DFT results

r2SCAN meta-GGA gives V₇Si₁₆ [F222, #22] an E_form of -0.35 eV/atom.
r2SCAN meta-GGA predicts that LiLu15Ti7MoO40 [P1] has a G-modulus of 51 GPa and an E of 134 GPa.
r2SCAN meta-GGA predicts that Mg₂Cr₈Pd₉Pt₄Ag [P4/mmm, #123] has an atomic volume of 14.8 A^3/atom.
HSE06 hybrid DFT gives bismuth arsenate [P2₁/m, #11] a calculated energy gap of 5.08 eV.